DFT results

1. MgNiIr2 (C2/m): DFT-r2SCAN average volume of magnesium atoms by Bader partitioning 5.0 Å³, average volume of nickel atoms by Bader partitioning 12.6 Å³, average volume of iridium atoms by Bader partitioning 18.8 Å³
2. hexagonal Hf<sub>3</sub>Ir<sub>2</sub>In<sub>3</sub> (P-62m): DFT-r2SCAN average volume of hafnium atoms by Bader partitioning 14.1 Å³, average volume of iridium atoms by Bader partitioning 23.9 Å³, average volume of indium atoms by Bader partitioning 22.5 Å³
3. monoclinic C<sub>12</sub>H<sub>12</sub>CoN<sub>8</sub>O<sub>2</sub> (P2<sub>1</sub>/c): r2SCAN+rVV10 average volume of cobalt atoms by Bader partitioning 9.3 Å³, average volume of carbon atoms by Bader partitioning 9.7 Å³, average volume of oxygen atoms by Bader partitioning 15.4 Å³, average volume of nitrogen atoms by Bader partitioning 13.2 Å³, average volume of hydrogen atoms by Bader partitioning 5.1 Å³
4. tetragonal SrRh<sub>2</sub>Zn<sub>9</sub> (I4<sub>1</sub>/amd): DFT-r2SCAN average volume of strontium atoms by Bader partitioning 18.5 Å³, average volume of rhodium atoms by Bader partitioning 19.5 Å³, average volume of zinc atoms by Bader partitioning 14.9 Å³